Simulation summary

Ba3MgO4 (Amm2) by derived from diffusion Monte Carlo on cohesion (with LDA's fixed nodes) and from the RPA on formation and cohesion (on r2SCAN's orbitals) → shortfall of the RPA's cohesive energy 0.15 eV per atom
Al1 N1 by derived from diffusion Monte Carlo on cohesion (with LDA's fixed nodes) and from the RPA on formation and cohesion (on r2SCAN's orbitals) → shortfall of the RPA's cohesive energy 0.19 eV per atom